Computed values

## HfPtS4 (C2/m, #12)
r2SCAN+D3(BJ) results
mean distance from the S site to its 3 nearest neighbours: 2.473 Å

## Sn2GeZnS4 (Pm, #6)
r2SCAN+rVV10 results
mean distance from the S site to its 3 nearest neighbours: 2.477 Å

## FrAg2CuS2 (C2/m)
HSE06 results
mean distance from the S site to its 3 nearest neighbours: 2.311 Å

## ZrTaSn2S8 (P2/m, #10)
r2SCAN+D3(BJ) results
mean distance from the S site to its 3 nearest neighbours: 2.553 Å